Ni₂FeTe [I4/mmm, No. 139] was studied in r²SCAN (remark: the magnetic order is undecided), where its magnetic moment per atom equals 0.00 μB per atom. Within r²SCAN, Zr₂₇Pd₈N₂₄ [R32, No. 155] is found to have a N(E_F) of 0.224 per eV per atom. Within HSE, Cd₇Hg₈CuO₁₆ [C2/m, No. 12] is found to have a calculated energy gap of 1.97 eV. NbTaTi₂C₄ [R3̄m, No. 166] was studied in r²SCAN, where its volume per atom equals 10.7 A^3/atom. The (021) surface of C3S2 [Cmce] was studied in r²SCAN+rVV10, where its surface energy equals 0.14 J/m². Ge3Sb4O12 [I-43d] was studied in HSE, where its calculated energy gap equals 4.90 eV. Sc2ZrN [Immm] was studied in r²SCAN, where its enthalpy of formation equals -1.00 eV/atom. Within r²SCAN, the Ti₆Ge₅(001) surface [Ibam, No. 72] is found to have an E_vac − E_F of 3.55 eV. the Sn₃ScAg₄Te₈(101̄1) surface [R3̄m, No. 166] was studied in r²SCAN, where its surface energy equals 0.33 J/m². Within r²SCAN, the (110) surface of Zn7AuTa16O48 [C2/m] is found to have a surface energy of 1.02 J/m². Sn₄Co₇Hf₄ [P4̄3m, No. 215] was studied in r²SCAN, where its highest magnetic moment on any atom equals 1.35 μB, its magnetization equals 0.31 T, its Fermi-level spin polarization magnitude equals 24 % and its magnetic energy difference ΔE = E_other − E_FM (lowest-energy other order) equals 16 meV per magnetic atom. the Fe₂HgO₄(111) surface [Fd3̄m, No. 227] was studied in HSE06, as a correction to r²SCAN+rVV10 (remark: a learned potential puts a cut that couldn't be used 0.24 J/m² lower), where its HSE06 ionization potential equals 6.22 eV and its depth of the HSE06 conduction band edge below the vacuum level at the most stable surface equals 3.78 eV. HgNa₂Cl₄ [Fd3̄m, No. 227] was studied in DD-r²SCANH with spin-orbit coupling, where its DD-r²SCANH direct–fundamental gap difference E_g,dir − E_g equals 0.00 eV. Bi₂AsS₂ [C2/m, No. 12] was studied in rev-vdW-DF2, where its energy barrier for interlayer sliding equals 4.52 meV/Å² and its sliding barrier ΔE_slide (larger value if there are two inequivalent gaps) equals 4.52 meV/Å². PtPdSe₂ [P4₂/m, No. 84] was studied in HSE, where its calculated minimum direct band gap equals 0.86 eV. Within r²SCAN+rVV10, Al₂InAgAs₂S₂ [P4̄m2, No. 115] is found to have a hydrogenic donor binding energy of 25.3 meV, an effective donor Bohr radius a_D of 28.7 angstrom and an effective static dielectric constant seen by a point charge of 9.9. NdTe2 [P4/nmm] was studied in r²SCAN+rVV10 (remark: 4f moments left out), where its magnetic moment per atom equals 0.00 μB per atom. the In₇Y₈SbO₂₄(011) surface [P1̄, No. 2] was studied in r²SCAN, where its surface energy equals 1.04 J/m². the CrVO4-type VPO₄(010) surface (another cut) was studied in r²SCAN, where its surface energy equals 1.97 J/m². Mo₂ZnCu₂O₈ [R3, No. 146] was studied in r²SCAN, where its magnetic moment per atom equals 0.00 μB per atom. Within HSE, Ca25NiS24 [Immm] is found to have a calculated energy gap of 1.31 eV. Within r²SCAN, Ag4(SO4)Te [P213] is found to have a calculated minimum direct band gap of 1.34 eV. Within r²SCAN+rVV10, CaYO2 [P4/mmm] is found to have a shear elastic modulus of 95 GPa and a Young's modulus (Y) of 233 GPa. The (100) surface of NiFeTh3N5 [C2/m] was studied in r²SCAN+rVV10, where its E_vac − E_F equals 2.35 eV.